Calculated properties

PBE+D3(BJ) run on PbSnCl6 (R3) finished: elastic constant C13 = 6.12 GPa, elastic constant C33 = 17.04 GPa, elastic constant C44 = 5.82 GPa, Poisson's ratio νH in the Hill approximation = 0.319
LDA run on hcp Al (P63/mmc), started as hcp finished: elastic constant C13 = 59.11 GPa, elastic constant C33 = 121.7 GPa, elastic constant C44 = 13.08 GPa, total energy with respect to the P63/mmc structure = 18.92 meV atom⁻¹, Poisson's ratio νH in the Hill approximation = 0.377, longitudinal sound velocity vl (polycrystalline) = 6.256 km/s; vs experimental value: Al (Fm-3m): Poisson's ratio 0.33 (cast), longitudinal speed of sound 6.32 km/s (at 5 MHz)
PBEsol run on Al4PAs3 (P-4m2) finished: elastic constant C13 = 57.32 GPa, elastic constant C33 = 112.1 GPa, elastic constant C44 = 53.04 GPa, Poisson's ratio νH in the Hill approximation = 0.271, estimated Vickers hardness (empirical correlation) = 6.177 GPa, longitudinal sound velocity vl (polycrystalline) = 6.203 km/s
PBE run on In2ScAlN4 (P3m1) finished: elastic constant C13 = 96.24 GPa, elastic constant C33 = 219.5 GPa, elastic constant C44 = 50.85 GPa
LDA run on SnCuO2 (P4mm) finished: elastic constant C13 = 24.01 GPa, elastic constant C33 = 13.30 GPa, elastic constant C44 = 1.76 GPa, Poisson's ratio νH in the Hill approximation = 0.334
PBE+D3(BJ) run on InGaSe2 (R3m) finished: elastic constant C13 = 12.58 GPa, elastic constant C33 = 35.68 GPa, elastic constant C44 = 10.48 GPa, Poisson's ratio νH in the Hill approximation = 0.255
PBEsol run on MgZnSe2 (P3m1) finished: elastic constant C13 = 36.61 GPa, elastic constant C33 = 97.11 GPa, elastic constant C44 = 15.03 GPa, Poisson's ratio νH in the Hill approximation = 0.344, longitudinal sound velocity vl (polycrystalline) = 4.358 km/s, isotropic aggregate VS = 2.125 km/s
PBE+D3(BJ) run on ZnSnS3 (P3m1), initial structure: P3m1 finished: elastic constant C13 = 7.40 GPa, elastic constant C33 = 28.36 GPa, elastic constant C44 = 7.14 GPa
PBEsol run on PbHgSSe (P4/mmm) finished: elastic constant C13 = 36.46 GPa, elastic constant C33 = 137.8 GPa, elastic constant C44 = 16.18 GPa, Poisson's ratio νH in the Hill approximation = 0.332, longitudinal sound velocity vl (polycrystalline) = 3.233 km/s, isotropic aggregate VS = 1.621 km/s
PBE+D3 run on Li4CaSe2I2 (P4/mmm) finished: elastic constant C13 = 19.33 GPa, elastic constant C33 = 36.66 GPa, elastic constant C44 = 11.92 GPa, Poisson's ratio νH in the Hill approximation = 0.303, longitudinal sound velocity vl (polycrystalline) = 3.524 km/s, isotropic aggregate VS = 1.872 km/s
PBEsol run on Au3La (P4/mmm) finished: elastic constant C13 = 95.78 GPa, elastic constant C33 = 128.7 GPa, elastic constant C44 = 22.10 GPa, Poisson's ratio νH in the Hill approximation = 0.415, longitudinal sound velocity vl (polycrystalline) = 3.050 km/s, isotropic aggregate VS = 1.164 km/s
PBE+D4 run on In2AlP2As (P3m1) finished: elastic constant C13 = 37.17 GPa, elastic constant C33 = 129.1 GPa, elastic constant C44 = 29.52 GPa, Poisson's ratio νH in the Hill approximation = 0.285, estimated Vickers hardness (empirical correlation) = 5.128 GPa, longitudinal sound velocity vl (polycrystalline) = 5.066 km/s